DFT results

- Li3Dy in Fm-3m: rMS-RPBEl (remark: doubtful: the run may have ended in a false, metastable or unconverged electronic or spin state) magnetization M 1.25 Bohr magnetons per atom
- VW3Se6Te2 in #187: DFT (r2SCAN) magnetization M 0.08 Bohr magnetons per atom
- Hf2FeAl in P4/mmm, spins parallel: AM05 magnetization M 0.22 Bohr magnetons per atom
- Pb2FeTaO6 in Pmm2, -1% uniaxial strain along [001]: hybrid DFT (HSE06) (remark: not the ground state) magnetization M 0.50 Bohr magnetons per atom
- Sr3CoVO6 in #167: DFT (r2SCAN) magnetization M 0.28 Bohr magnetons per atom
- V2Cr3Ru in #166: DFT (r2SCAN) magnetization M 0.27 Bohr magnetons per atom
- Ba2LaIrO6 in #12: DFT-PBEsol magnetization M 0.20 Bohr magnetons per atom
- Co3Al2 in #166, uniaxially strained by -1.6% along [0001]: DFT-PBEsol magnetization M 0.49 Bohr magnetons per atom